transition-state theory on rev-vdW-DF2//r2SCAN+rVV10 gives the reaction C5H7O2* + H2O → Hacac + OH* at a full inhibitor layer of acetylacetone (enol) (bound by Hacac + OH* → C5H7O2* + H2O; 3.3 per nm²) on amorphous HfO₂ with 6.7 OH/nm² (cell footprint 1.19 nm², gas pressure set to 10 Pa) (remark: r2SCAN+rVV10 missed its lab check on layers' densities and losses; a lower path may exist; one patch of a glass that a learned potential made; the saddle may be that of another motion) a Arrhenius activation energy of the reaction from the adsorbed state (250 °C) of 1.94 eV, a log10 of the rate constant of the reaction from the adsorbed state in s⁻¹ (250 °C) of -6.2, a log10 of the reverse rate constant in s⁻¹ (250 °C) of 12.0 and a log10 of the reaction probability per collision (250 °C) of -15.6.